β-iron selenide (P4/nmm, no. 129) was studied in HSE06, where its calculated E_g (direct) equals 2.08 eV.
Within r2SCAN+U+rVV10, Cu2AuF8 (P-1, no. 2) is found to have a calculated E_g (insulating spin channel) of 2.54 eV.
La5ZnGa2 (I4/mcm) was studied in r2SCAN, where its principal EFG component V_zz at the Zn site equals 0.96 ×10²¹ V/m², its abs(C_Q) for Zn equals 2.82 MHz, its highest pure quadrupole resonance frequency of zinc equals 0.847 MHz, its principal EFG component V_zz at the Ga site equals -1.11 ×10²¹ V/m², its EFG asymmetry parameter η at the Ga site equals 0.84 and its abs(C_Q) for Ga equals 4.59 MHz.
V6CrCo (Pm-3, no. 200) was studied in r2SCAN + spin-orbit coupling, where its orbital moment μ_L of Cr for spins parallel to the c axis equals -0.014 Bohr magnetons.
Ba4PtIn (P21/m, no. 11) was studied in r2SCAN, where its principal EFG component V_zz at the Pt site equals 6.93 ×10²¹ V/m² and its EFG asymmetry parameter η at the Pt site equals 0.82.
Within HSE06, Ir substituting for Al in amorphous aluminum-nitrogen (50 at.% Al and 50 at.% N) (remark: this method missed its lab check in oxides; a learned potential made the glass) is found to have a site-to-site standard deviation of the vertical transition level (+2 → +1) relative to the valence band maximum of 0.31 eV, a site-to-site standard deviation of the vertical transition level (+1 → 0) relative to the valence band maximum of 0.37 eV, a site-to-site standard deviation of the vertical transition level (0 → +1) relative to the valence band maximum of 0.40 eV, a site-to-site standard deviation of the vertical transition level (0 → -1) relative to the valence band maximum of 0.39 eV, a site-to-site standard deviation of the vertical transition level (-1 → 0) relative to the valence band maximum of 0.35 eV and a site-to-site standard deviation of the vertical transition level (-1 → -2) relative to the valence band maximum of 0.58 eV.
Within r2SCAN, YRhPtSi2 (I-4m2, no. 119) is found to have a principal EFG component V_zz at the Y site of -0.63 ×10²¹ V/m², a principal EFG component V_zz at the Pt site of -0.65 ×10²¹ V/m² and an EFG asymmetry parameter η at the Pt site of 0.00.
Within r2SCAN + spin-orbit coupling, Ni3Pt (Imm2) is found to have a magnetic anisotropy energy density of 3.98 MJ/m³, a MCA energy of 0.40 meV per magnetic atom, a μ₀H_K of 15 T, a magnetic hardness parameter of 3.43 and a theoretical maximum energy product of 85 kJ/m³.
Within r2SCAN+U, SrCoIrO6 (P312, no. 149) is found to have a Fermi-level DOS including spin-orbit effects of 0.20 per eV per atom.
The Mössbauer hyperfine parameters of 197Au in La5Ag4Au (P4/mmm, no. 123) was studied in r2SCAN, where its quadrupole splitting ΔE_Q of Au equals -0.33 mm/s, its principal EFG component V_zz at the Au site equals -3.13 ×10²¹ V/m² and its EFG asymmetry parameter η at the Au site equals 0.00.
TlCl(100) covered by GeS(001) was studied in r2SCAN+rVV10 with HSE06 band edges (remark: this method missed its lab check), where its barrier height for electrons going from TlCl to GeS equals -0.10 eV.
CaTi2IrO8 (Cmmm) was studied in r2SCAN, where its principal EFG component V_zz at the Ir site equals -11.4 ×10²¹ V/m², its EFG asymmetry parameter η at the Ir site equals 0.57, its abs(C_Q) for Ir equals 226 MHz and its highest pure quadrupole resonance frequency of iridium equals 119 MHz.